{"formula": "isolated neutral Na–Si atom pair", "case": "zero of energy at infinitely separated atoms, lowest electronic state obtained", "xc": "scalar-relativistic r²SCAN", "remark": "not checked against measurements", "interaction energy (2.4 Å apart) [eV]": -1.367}
{"formula": "initially adsorbate-free W(110) slab with O added at an areal density of 3.5 nm⁻²", "case": "recoil ejection of O from the surface, outermost O atom with 3 O-W bonds to the surface, recoil along the outward surface normal, 0.85 nm² cell, 0 K", "xc": "r²SCAN molecular dynamics", "remark": "this method missed its lab check on differences between elements' cohesive energies", "threshold recoil energy [eV]": 7.59, "ratio of the threshold recoil energy to the frozen-atom removal energy": 1.01}
{"formula": "H⁻ formation from gaseous HCOF by electron-induced ion-pair dissociation, leaving FCO⁺", "xc": "PBE0-D3(BJ)//ωB97X-D3(BJ)", "remark": "not checked against measurements", "thermochemical threshold energy at 0 K [eV]": 13.04}
{"formula": "N on O's site in amorphous In-Ga-Zn oxide (In:Ga:Zn = 2:1:3)", "case": "at an O site originally bonded to Zn at 1.88 Å, Zn at 1.92 Å, In at 2.04 Å", "xc": "DD-PBE0", "remark": "a learned potential made the glass; not checked against measurements, and a related check on crystals missed; a single hole may be bound too weakly; one site in one model; includes a lasting rearrangement of the glass", "effective correlation energy U [eV]": -0.30}
{"formula": "amorphous HfO2 with an initial OH coverage of 6.7 nm⁻², after substitution of 6.7 OH/nm² by F", "case": "removal of one surface atom as HfF4(g), 1.20 nm² supercell", "xc": "r²SCAN+rVV10", "remark": "not checked against measurements; a rebuilt layer, which a real surface needn't reach; an upper bound; one patch of a glass that a learned potential made", "removal energy (at the easiest site found, with any ligands taken from the surface) [eV]": 6.18}
{"formula": "Cu atom dissolved interstitially in amorphous SiBCN with 8% H content", "case": "cell average, taking the minimum-energy configuration from each cell", "xc": "DD-PBE0 on r²SCAN geometries", "remark": "not checked against measurements; the glass is a bond-switching model; the guest binds to a flaw of the glass in some cells; an electronic state is unsure", "transition level above valence band (+2/+1) [eV]": 1.23}
{"formula": "bond scission of adsorbed NC(O)O that gives NCO* and O* on copper (111)", "xc": "r²SCAN+rVV10//rev-vdW-DF2", "remark": "the same calculation in rev-vdW-DF2 missed its lab check", "activation barrier from the adsorbed reactant [eV]": 0.15}
{"formula": "reactant complex of the gas-phase oxidative addition Rh(MeCp) + HCl → RhH(MeCp)Cl", "case": "triplet multiplicity", "xc": "ωB97X-D3(BJ)", "Cl-H distance (bond that the reaction breaks) [Å]": 1.29, "Cl-H Mayer bond order (bond that the reaction breaks)": 0.95, "Rh-Cl distance (bond that the reaction forms) [Å]": 2.44, "Rh-Cl Mayer bond order (bond that the reaction forms)": 0.37, "Rh-H distance (bond that the reaction forms) [Å]": 3.08, "Rh-H Mayer bond order (bond that the reaction forms)": 0.00}
{"formula": "the Σ51 (551)[1-10] symmetric tilt grain boundary in diamond-cubic C", "xc": "PBEsol", "remark": "from thin grains and few k-points, so it can be tenths of an eV off", "highest occupied level relative to the bulk valence band maximum [eV]": -0.03, "lowest empty level relative to the bulk conduction band minimum [eV]": -0.66}
{"formula": "bond scission of adsorbed CH2CH(CH2)OH that gives CH2C(CH2)OH* and H* on iridium (111)", "xc": "r²SCAN+rVV10//rev-vdW-DF2", "remark": "the same calculation in rev-vdW-DF2 missed its lab check", "activation barrier from the adsorbed reactant [eV]": 0.63}
{"formula": "tetragonal (P42/nmc) ZrO2 with Ba on 9.38% of the cation sites and compensating vacancies on 4.69% of the O sites", "case": "stress-free, one quasi-random Zr29Ba3O61 cell", "xc": "r²SCAN+rVV10", "remark": "this method missed its lab check; the polar phase is strongly distorted; the tetragonal cell is distorted, and is tetragonal only on average", "energy relative to the polar Pca21 phase [meV per formula unit]": -53.4}
{"formula": "RhH(PF3)* → RhH* + PF3* on Si-terminated RhSi(011) (MnP type, lattice parameters b < a < c)", "xc": "rev-vdW-DF2", "remark": "this method puts whole depositions too far uphill", "reaction energy (each species adsorbed separately) [eV]": 0.69}
{"formula": "a-Al2O3 (7.2 OH/nm²)", "case": "reaction O-H* + SiH4 → O-SiH3* + H2, cell footprint 1.11 nm², gas pressure set to 10 Pa", "xc": "transition-state theory on optB88-vdW//r²SCAN+rVV10", "remark": "r2SCAN+rVV10 missed its lab check on sticking probabilities; a higher saddle may lie on the way; an unconfirmed saddle; an upper limit; from a constrained structure, not a true saddle; includes a surface proton's move; one patch of a glass that a learned potential made; other bonds change too; the slab has a lower form", "log10 of the net rate per site in s⁻¹, ignoring competing reactions (150 °C)": -2.5, "log10 of the net rate per site in s⁻¹, ignoring competing reactions (250 °C)": -1.8, "log10 of the net rate per site in s⁻¹, ignoring competing reactions (350 °C)": -1.3, "log10 of the net rate per site in s⁻¹, ignoring competing reactions (450 °C)": -0.9}
{"formula": "Ru", "sg": "P63/mmc", "case": "N trapped at a vacancy, N next to 3 Ru, including the vacancy's formation, N taken from N2 gas", "xc": "RPBE on rescaled r²SCAN geometries", "remark": "not checked against measurements", "solution energy (without zero-point energy) [eV]": 3.57, "solution energy (with zero-point energy from r2SCAN) [eV]": 3.59}
{"formula": "Al3Ta", "sg": "I4/mmm", "case": "random distribution of Ta on the Al sublattice, 6.2 point defects per 100 sites of the D0₂₂ lattice, corresponding to 8% of the aluminum sites", "xc": "r²SCAN on PBEsol geometries", "rough share of the projected density of states at the Fermi level (on Ta) [%]": 90, "rough share of the projected density of states at the Fermi level (on Al) [%]": 10}
{"formula": "wet-etch step in which HF in water breaks the Si-O bond of the SiO2 cluster model Si(OSiH3)2(OH)-OSiH3", "case": "3 additional explicit H₂O, etchant at 1 mol L⁻¹, associative reaction path", "xc": "r²SCAN-D4/SMD//B3LYP-D4", "remark": "this method missed its lab check", "Gibbs energy of the reactant complex relative to the separated reactants (25 °C) [kJ/mol]": 20.6, "Gibbs energy of the first transition state relative to the separated reactants (Si-F forms and 2 H transfers, 25 °C) [kJ/mol]": 52.1, "Gibbs energy of the first intermediate relative to the separated reactants (adduct, 25 °C) [kJ/mol]": 42.0, "Gibbs energy of the second intermediate relative to the separated reactants (adduct, 25 °C) [kJ/mol]": 42.7, "Gibbs energy of the product complex relative to the separated reactants (25 °C) [kJ/mol]": 15.4}